Crystal & Space group & Functional & Direct absorption onset at α = 1 μm⁻¹ [eV] & Calculated absorption threshold measured from the band-gap energy [eV] & Direct absorption onset at α = 10 μm⁻¹ [eV] & Direct optical absorption coefficient α at λ = 589 nm [per μm] & Maximum theoretical PV efficiency for a 0.5-micrometer-thick absorber (direct absorption only) [%] \\
\hline
orthorhombic CrRb$_2$I$_2$Cl$_2$ & Cmce & r2SCAN+U+rVV10 shifted to the HSE06 gap & 2.89 & 0.00 & 2.96 & 0.00 & 5.7 \\